1. isolated neutral Na–Al diatomic system, b = 0 trajectory on the lowest electronic state found, as a function of relative translational energy: scalar-relativistic Hartree-Fock (remark: not checked against measurements) r$_{min}$ at 1000 eV 0.3452 Å, r$_{min}$ at 3000 eV 0.2111 Å
2. amorphous mixed oxide of indium, gallium and zinc in the atomic proportions 2:2:1, 14 Zn atoms, pristine structure from quench run 8: HSE06 on r2SCAN geometries (remark: such values missed their lab check; a learned potential made the glass) mean absolute ⁶⁷Zn quadrupolar coupling constant C_Q over all sites 22.3 MHz, mean absolute ⁶⁷Zn C_Q of the 11 ZnO4 sites 22.0 MHz, mean absolute ⁶⁷Zn C_Q of the 3 ZnO5 sites 23.6 MHz
3. SiI$_3$N(CH$_3$)$_2$ adsorbed on the (110) facet of Mo$_5$Si$_3$ with Si as the terminating layer: r2SCAN+rVV10//rev-vdW-DF2 (remark: the same calculation in rev-vdW-DF2 missed its lab check on binding energies) harmonic Gibbs free energy of adsorption at 10 Pa and 200 °C 0.39 eV, harmonic Gibbs free energy of adsorption at 10 Pa and 300 °C 0.68 eV, harmonic Gibbs free energy of adsorption at 10 Pa and 400 °C 0.96 eV
4. amorphous Ga-Zn-O with Ga:Zn = 1:2, O atom (bonded to 4 Zn; 3.61 Å from the defect) at interstitial H (charge -1; as a hydroxyl; nearest metals Zn at 2.5 Å, Zn at 2.7 Å, Zn at 2.8 Å, Ga at 2.9 Å and Ga at 3.0 Å): r²SCAN (remark: not checked against measurements; a learned potential made the glass; it may ionize in a larger cell; metals trap two of the electrons, and in HSE06 such forms are almost never as stable as charge +1; without the cell's charged background, about 0.2 eV higher per unit of positive charge; with the core hole its sign may differ) initial-state chemical shift of the O 1s binding energy from its mean in the defect-free film -0.47 eV, initial-state chemical shift of the O 1s XPS binding energy from the same atom's defect-free value 0.01 eV
5. the gas-phase dissociation ReI3⁺ → ReI2 + I⁺: ωB97M-V//ωB97X-D3(BJ) (remark: not checked against measurements; includes a large, rough spin-orbit shift) energy of dissociation at 0 K 4.49 eV
6. α-Al$_2$O$_3$ (0001) (hydroxylated, bridging OH: 15.3 nm⁻²), Br atom (in Br3Hf; bonded to Hf; accepting an H bond from O; Br-Hf 2.61 Å) of the adsorbed product of the step O-H* + HfBr4 → O-HfBr3* + HBr, adsorbed at a surface density of 0.73 × 10¹⁴ per cm²: r2SCAN on r2SCAN+rVV10 geometries (remark: the product may have lower forms) Bader effective charge of bromine in the ground state -0.67 e, Bader charge of Br with the core hole (hole charge included) 0.08 e, number of electrons gained by the adsorbate on core-hole formation from Bader analysis, which overestimates the charge transfer 0.18
7. gaseous InEt, name: ethylindium: binary-encounter-Bethe (BEB) theory on Hartree-Fock orbitals with an ωB97M-V threshold (remark: not checked against measurements) peak electron-impact total ionization cross section (TICS) 10.6 Å², peak position of the electron-impact ionization cross section 68 eV
8. amorphous HfO$_2$ with 6.7×10¹⁴ OH/cm², reaction C5H13O2Si* + H2 → C5H14O2Si + H* at a full inhibitor layer of trimethoxy(propyl)silane (bound by Si(nPr)(OMe)3 + H* → SiC5H13O2* + CH4O; 2.5 per nm²), 1.19 nm² supercell, gas pressure 10 Pa: transition-state theory on rev-vdW-DF2//r2SCAN+rVV10 (remark: r2SCAN+rVV10 missed its lab check on layers' densities and losses; a higher saddle may lie on the way; one patch of a glass that a learned potential made; the loss may only thin the layer; the reference surface relaxed to a lower form) log10(net TOF / s⁻¹) at 150 °C, without competing reactions -22.1, log10(net TOF / s⁻¹) at 250 °C, without competing reactions -17.5, log10(net TOF / s⁻¹) at 350 °C, without competing reactions -14.4, log10(net TOF / s⁻¹) at 450 °C, without competing reactions -12.2
9. a Si dangling bond (backed by one Ge, one O and one Si) near the interface of HfO2/SiO2 on Si0.75Ge0.25(001) strained to Si, 0.6 Å into the Si0.75Ge0.25 from interface 1, the upper (001) face of Si0.75Ge0.25 against SiO2, total charge 0, reaction: Si• + H2 → Si-H + H: LC-ωPBE + transition-state theory with a kT/h prefactor (remark: one path at one site in one model; the released atom ends up bonded, not free; the same calculation in HSE06 missed its lab check) base-10 logarithm of the zero-point-corrected forward rate in s⁻¹ at 125 °C -0.3, base-10 logarithm of the zero-point-corrected forward rate in s⁻¹ at 400 °C 5.3, log10 k$_r$ (s⁻¹, ZPE-corrected, T = 125 °C) 0.6, log10 k$_r$ (s⁻¹, ZPE-corrected, T = 400 °C) 5.9
10. Mg/Ge co-substituted wurtzite GaN with cation-site fractions of 12.5% Mg and 12.5% Ge, σ = 0, single SQS configuration, Ga$_{36}$Mg$_6$Ge$_6$N$_{48}$: DFT-LDA (remark: the same calculation in r2SCAN+rVV10 missed its lab check) ε$_∞$ perpendicular to c 5.64, optical dielectric constant along the c-axis 5.84
11. isolated neutral Ag–Cs diatomic system, unrestricted formalism, lowest electronic state obtained: scalar-relativistic Hartree-Fock (remark: unlike r2SCAN's) number of excess majority-spin electrons at a distance of 0.5 Å 2, number of excess majority-spin electrons at a distance of 0.6 Å 4, number of excess majority-spin electrons at a distance of 0.8 Å 4, number of excess majority-spin electrons at a distance of 0.9 Å 2
12. polar orthorhombic (Pca21) ZrO2 with Al on 6.25% of the cation sites and compensating vacancies on 1.56% of the O sites, (001) film at -3% biaxial strain, one quasi-random Zr30Al2O63 cell: DFT-LDA (remark: not checked against measurements) lattice constant a 5.034 Å, lattice constant b 4.850 Å, c 5.124 Å
13. Cl at the Σ17(410)[001] STGB in fcc Cu, one impurity atom per 0.79 nm²: GGA-PBEsol (remark: only its sign in r2SCAN was checked against measurements) Rice-Wang change in work of separation per solute atom, solute at its most stable site on either fracture surface (negative if embrittling) -2.84 eV
14. the first transition state in the aqueous cleavage of the Si-Si bond of SiH3-SiH3 (a cluster model of silicon) by OH⁻, 3 further explicit waters, etchant at 1 mol/L, associative path; at this point: Si-O forms: B3LYP-D4/C-PCM Si-Si bond distance (bond to the leaving group) 2.337 Å, imaginary frequency (absolute value) 108 1/cm, incipient Si–O bond length 2.357 Å, attack angle relative to the bond to the leaving group 79 °
15. fcc Au, H hopping between interstitial positions, path: the lowest for long-range travel: RPBE (remark: the same calculation in PBEsol missed its lab check) migration volume (positive if pressure raises the barrier) -0.5 Å^3, slope of migration energy vs. tensile biaxial strain in the (111) plane 2 meV/%, lowest (signed) strain coefficient of the migration energy among orientations, under uniaxial tension along [100] -2 meV/%, maximum strain derivative of the migration barrier over orientations, uniaxial stress along [100] (tensile strain positive) 4 meV/%
16. SiCl$_2$I(ads) → SiCl$_2$(ads) + I(ads) on CoSi(100) with mixed Co/Si termination: harmonic transition-state theory on rev-vdW-DF2 (remark: this method missed its lab check on barriers) log10 k$_{fwd}$ (s⁻¹) at 200 °C 11.1, log10 k$_{fwd}$ (s⁻¹) at 300 °C 11.4, log10 k$_{fwd}$ (s⁻¹) at 400 °C 11.6, log10 of the reverse rate coefficient in s⁻¹ per surface site at 300 °C, for unit coverages of the reacting species 11.8
17. isolated neutral Hf–Pt diatomic system, unrestricted formalism, lowest electronic state obtained: scalar-relativistic r2SCAN total spin squared ⟨S²⟩ at an interatomic distance of 0.45 Å 2.01, total spin squared ⟨S²⟩ at an interatomic distance of 0.5 Å 0.00, total spin squared ⟨S²⟩ at an interatomic distance of 0.6 Å 2.07, total spin squared ⟨S²⟩ at an interatomic distance of 0.7 Å 6.00, total spin squared ⟨S²⟩ at an interatomic distance of 0.8 Å 2.26, total spin squared ⟨S²⟩ at an interatomic distance of 0.9 Å 2.06
18. clean Mo(110) surface, reaction OctSH → C8H17S* + H* (by C-H scission; OctSH = 1-octanethiol), 1.54 nm² supercell, gas pressure 10 Pa: transition-state theory on optB88-vdW//r2SCAN+rVV10 (remark: r2SCAN+rVV10 missed its lab check on sticking probabilities; with estimated vibrations) log10[k(250 °C)/s⁻¹] for the adsorbed precursor state reacting 5.0
19. polar orthorhombic (Pca21) HfO2 with uncompensated vacancies on 3.12% of the O sites, (001) film at 0% biaxial strain, Hf32O62 cell, uniform polarization reversal through the tetragonal structure: r2SCAN+rVV10 (remark: this method missed its lab check; real films switch at far lower fields) intrinsic coercive field for forward switching, from the steepest slope of the energy path 18.7 MV/cm, E$_c$,int from the path's maximum slope, backward direction 18.7 MV/cm
20. slab of Si$_{0.5}$Ge$_{0.5}$(100)-(2×1) with one H at each end of every surface dimer, recoil ejection of GeH from the surface, kick along the outward normal to the group GeH as a whole, which has 2 Ge-Ge and 1 Ge-Si bonds to the surface and whose Ge lies 1.45 Å below the highest atom, 1.22 nm² cell at 0 K: r2SCAN+rVV10 on r2SCAN geometries (remark: not checked against measurements) frozen-fragment dissociation energy for loss of neutral GeH 6.19 eV
21. amorphous In-Ga-O with In:Ga = 3:1, In atom (bonded to 4 O; to 5 O without the defect; 2.32 Å from the defect) at an O vacancy (charge +2; the missing O was bonded to 3 In; nearest metals In at 2.2 Å, In at 2.3 Å, In at 2.3 Å, In at 3.6 Å and In at 3.6 Å): HSE06 on r2SCAN geometries (remark: such values missed their lab check, which had only other elements; a learned potential made the glass; the sign means little, as η is near 1) ¹¹⁵In nuclear quadrupole coupling constant (C_Q) 325 MHz
22. L10 GaTi: TASK (remark: not checked against measurements) areal ballistic conductance for transport normal to the (001) plane 0.616 ×10¹⁵ S/m², areal ballistic conductance for transport normal to the (100) plane 0.750 ×10¹⁵ S/m², areal ballistic conductance for transport normal to the (110) plane 0.822 ×10¹⁵ S/m², areal ballistic conductance for transport normal to the (101) plane 0.739 ×10¹⁵ S/m², areal ballistic conductance for transport normal to the (111) plane 0.814 ×10¹⁵ S/m², ⟨G/A⟩ in the ballistic limit, averaged over all plane normals 0.760 ×10¹⁵ S/m²
23. c-In$_2$O$_3$, Cl$_{\mathrm{i}}$, at the lowest point of the migration energy curve: GGA-PBEsol (remark: not checked against measurements) lowest diagonal component of the elastic dipole tensor in its principal axes, for charge state -1 and a Fermi level at the valence band edge (positive if it swells the crystal) 12.1 eV, P$_2$ (principal elastic dipole components ordered P$_1$ ≤ P$_2$ ≤ P$_3$, positive = expansive), q = -1, E$_F$ = E$_{VBM}$ 26.5 eV, largest principal value of the elastic dipole tensor in charge state -1 with the Fermi level at the VBM (positive for lattice expansion) 26.5 eV
24. reaction Ir(CH2CHCH2)3(g) + 51/2 H2O2(g) → Ir(s) + 9 CO2(g) + 33 H2O(g): rev-vdW-DF2 (remark: this method missed its lab check, putting depositions too far uphill) E$_{elec}$(products) − E$_{elec}$(reactants) -80.64 eV, Δ$_r$G at 200 °C, p$_i$ = 1 bar for every gas -91.12 eV, Δ$_r$G at 300 °C, p$_i$ = 1 bar for every gas -93.20 eV, Δ$_r$G at 400 °C, p$_i$ = 1 bar for every gas -95.22 eV